First-principles data

HSE06 on r²SCAN geometries run on underdense amorphous InGaZnO₄ of density 5.53 g/cm³, Zn atom (neighbours O at 1.89, 1.95, 2.07 and 2.30 Å; H at 1.79 Å; nearest metal Ga at 2.79 Å; 1.79 Å from the defect) at interstitial H (charge 0; as H on metal; nearest metals Zn at 1.8 Å, In at 2.4 Å, Zn at 2.5 Å, In at 2.9 Å and Ga at 3.2 Å) (remark: a learned potential made the glass; the isotropic part lacks core polarization; this form is never the stable one in HSE06) finished: isotropic ⁶⁷Zn hyperfine coupling = -67.2 MHz, principal ⁶⁷Zn hyperfine value (smallest in size) = -54.8 MHz, principal ⁶⁷Zn hyperfine value (middle in size) = -65.1 MHz, principal ⁶⁷Zn hyperfine value (largest in size) = -81.8 MHz
LAK on r²SCAN geometries run on amorphous Ga-Zn oxide (Ga:Zn = 1:5), Zn atom (neighbours O at 1.87, 1.92, 2.16 and 2.20 Å; nearest metal Zn at 2.84 Å; 4.93 Å from the defect) at an O vacancy (charge +1; the missing O was bonded to 4 Zn; nearest metals Zn at 1.6 Å, Zn at 2.1 Å, Zn at 2.7 Å, Zn at 2.7 Å and Ga at 3.2 Å) (remark: not checked against measurements; a learned potential made the glass; the isotropic part lacks core polarization; this form is never the stable one in HSE06) finished: isotropic ⁶⁷Zn hyperfine coupling = 6.7 MHz, principal ⁶⁷Zn hyperfine value (smallest in size) = 5.8 MHz, principal ⁶⁷Zn hyperfine value (middle in size) = 6.5 MHz, principal ⁶⁷Zn hyperfine value (largest in size) = 7.9 MHz
r²SCAN run on a-Ga-Zn-O (cation ratio Ga:Zn = 1:1), Zn atom (neighbours O at 1.98, 2.03, 2.07, 2.09 and 2.16 Å; nearest metal Ga at 2.92 Å; 4.75 Å from the defect) at an O vacancy holding one H (charge 0; as H on metal; the missing O was bonded to 2 Ga and 1 Zn; nearest metals Ga at 1.8 Å, Ga at 2.0 Å, Zn at 2.4 Å, Ga at 3.6 Å and Ga at 3.7 Å) (remark: not checked against measurements; a learned potential made the glass; the isotropic part lacks core polarization; this form is never the stable one in HSE06) finished: isotropic ⁶⁷Zn hyperfine coupling = 10.1 MHz, principal ⁶⁷Zn hyperfine value (smallest in size) = 9.0 MHz, principal ⁶⁷Zn hyperfine value (middle in size) = 9.8 MHz, principal ⁶⁷Zn hyperfine value (largest in size) = 11.6 MHz